At the DFT-r2SCAN level, La6CuSn2 (P-62m) shows a resistivity times mean free path along worst axis of 43.3 ×10⁻¹⁶ Ω m² and a spin polarisation of current of 36 %.

At the DFT-r2SCAN level, Er₅Tl₃ (P6₃/mcm) shows a resistivity times mean free path along worst axis of 34.9 ×10⁻¹⁶ Ω m².

According to DFT-r2SCAN, YMg₃Zn₄ (P4/mmm) has a resistivity times mean free path along worst axis of 15.7 ×10⁻¹⁶ Ω m².

According to DFT-r2SCAN, La₆FeAl₂ (P6̄2m) has a resistivity times mean free path along worst axis of 61.6 ×10⁻¹⁶ Ω m².

According to DFT-r2SCAN, La₂PdAl₇ (P4̄m2) has a resistivity times mean free path along worst axis of 51.1 ×10⁻¹⁶ Ω m².

According to DFT-r2SCAN, LaMg₂Ni₂ (I4/mmm) has a resistivity times mean free path along worst axis of 14.0 ×10⁻¹⁶ Ω m².

At the DFT-r2SCAN level, V2Ni3Rh3 (Pmmm) shows a resistivity times mean free path along worst axis of 18.9 ×10⁻¹⁶ Ω m² and a spin polarisation of current of -29 %.

At the DFT-r2SCAN level, Ca₃PdAg₈ (R3m) shows a resistivity times mean free path along worst axis of 17.6 ×10⁻¹⁶ Ω m².

At the DFT-r2SCAN level, Mg4RhAu3 (P4/mmm) shows a resistivity times mean free path along worst axis of 13.2 ×10⁻¹⁶ Ω m².

At the DFT-r2SCAN level, Yb2PdGe6 (Cmce) shows a resistivity times mean free path along worst axis of 42.2 ×10⁻¹⁶ Ω m².

According to DFT-r2SCAN, Co₂Ir (Immm) has a resistivity times mean free path along worst axis of 7.81 ×10⁻¹⁶ Ω m² and a spin polarisation of current of 12 %.

According to DFT-r2SCAN, Ca₂Pd₃Ag (P6₃/mmc) has a resistivity times mean free path along worst axis of 21.4 ×10⁻¹⁶ Ω m².

According to DFT-r2SCAN, Ca2Rh2Bi (C2/c) has a resistivity times mean free path along worst axis of 60.4 ×10⁻¹⁶ Ω m².

According to DFT-r2SCAN, Sn₅As₄Se (C2/m) has a resistivity times mean free path along worst axis of 10.9 ×10⁻¹⁶ Ω m².

According to DFT-r2SCAN, Ni₇AlSi₂ (I4/mmm) has a resistivity times mean free path along worst axis of 19.6 ×10⁻¹⁶ Ω m².

At the DFT-r2SCAN level, CaCuIn (Pnma) shows a resistivity times mean free path along worst axis of 32.0 ×10⁻¹⁶ Ω m².